According to r2SCAN+rVV10, rhombohedral InSe(0001) with a monoclinic CuAl(001) overlayer has a shortest distance across of 2.44 Å and an interface dipole of 0.10 eV. At the r2SCAN+rVV10 level, rhombohedral NaBiO₃(0001) with a hexagonal Ti(101̄0) overlayer shows a shortest distance across of 1.85 Å and an interface dipole of 0.34 eV. At the r2SCAN+rVV10 level, tetragonal TeO₂(110) with a tetragonal WSi₂(110) overlayer shows a shortest distance across of 1.71 Å and an interface dipole of 0.25 eV. According to r2SCAN+rVV10, rhombohedral LiNbO₃(112̄0) with a hexagonal La(0001) overlayer has a shortest distance across of 2.29 Å and an interface dipole of -1.21 eV. At the r2SCAN+rVV10 level, cubic ScF₃(110) with a cubic HfRu(110) overlayer shows a shortest distance across of 2.02 Å and an interface dipole of -1.99 eV. According to r2SCAN+rVV10, Im-3m Ta(100) on P42/nmc ZrO2(001) has a shortest distance across of 1.99 Å and an interface dipole of -0.35 eV. According to r2SCAN+rVV10, cubic MgAl₂O₄(100) with a tetragonal BaHfN₂(001) overlayer has a shortest distance across of 1.83 Å. According to r2SCAN+rVV10, orthorhombic AlGaN₂(010) [wurtzite (10-10)] with a tetragonal Zr₂Ni(110) overlayer has a shortest distance across of 2.28 Å and an interface dipole of -0.20 eV. At the r2SCAN+rVV10 level, tetragonal MnO₂(110) with an orthorhombic Cu₂SnTe₃(010) overlayer shows a shortest distance across of 1.94 Å and an interface dipole of -2.66 eV. At the r2SCAN+rVV10 level, cubic SrS(100) with a tetragonal Mo₅Si₃(100) overlayer shows a shortest distance across of 2.49 Å and an interface dipole of 1.93 eV. According to r2SCAN+rVV10, orthorhombic AlGaN₂(100) [wurtzite (11-20)] with a cubic YMg(110) overlayer has a shortest distance across of 2.24 Å and an interface dipole of -0.77 eV. According to r2SCAN+rVV10, rhombohedral LaAlO₃(011̄2) with a tetragonal TiGa₃(001) overlayer has a shortest distance across of 1.85 Å. At the r2SCAN+rVV10 level, tetragonal Zr₃GeO₈(001) with an orthorhombic TiSi(210) overlayer shows a shortest distance across of 1.93 Å and an interface dipole of -0.14 eV. According to r2SCAN+rVV10, rhombohedral NdAlO₃(011̄2) with a rhombohedral SrCN₂(011̄2) overlayer has a shortest distance across of 2.34 Å. According to r2SCAN+rVV10, trigonal Te(101̄0) with a body-centered tetragonal In(101) overlayer has a shortest distance across of 2.89 Å and an interface dipole of -0.87 eV. According to r2SCAN+rVV10, Pm-3m NdCd(110) on I-42d MgSiAs2(100) has a shortest distance across of 2.59 Å and an interface dipole of -0.73 eV. According to r2SCAN+rVV10, monoclinic Ta₂O₅(100) with an orthorhombic CrB(010) overlayer has a shortest distance across of 1.84 Å and an interface dipole of -1.62 eV. At the r2SCAN+rVV10 level, tetragonal Ga₂Te₅(121) with a hexagonal Cr₂AlC(0001) overlayer shows a shortest distance across of 2.49 Å and an interface dipole of -0.35 eV. According to r2SCAN+rVV10, monoclinic ScAl₃N₄(010) [wurtzite (11-20)] with a fcc Ag(111) overlayer has a shortest distance across of 2.25 Å and an interface dipole of 0.96 eV. At the r2SCAN+rVV10 level, P63/mmc Ti2AlN(0001) on P-3m1 CaZn2P2(0001) shows a shortest distance across of 2.52 Å and an interface dipole of 0.99 eV. According to r2SCAN+rVV10, Pnma Co2Si(001) on P63/mmc GaS(0001) has a shortest distance across of 2.26 Å and an interface dipole of 0.30 eV. According to r2SCAN+rVV10, cubic ZrO₂(111) with a B2 PrMg(111) overlayer has a shortest distance across of 2.00 Å and an interface dipole of 0.03 eV. According to r2SCAN+rVV10, R-3m PtCoO2(0001) on Fm-3m Mg2Sn(111) has a shortest distance across of 2.59 Å and an interface dipole of 2.26 eV. At the r2SCAN+rVV10 level, cubic La₂Hf₂O₇(110) with a Heusler Co₂MnSn(110) overlayer shows a shortest distance across of 1.90 Å and an interface dipole of 1.43 eV.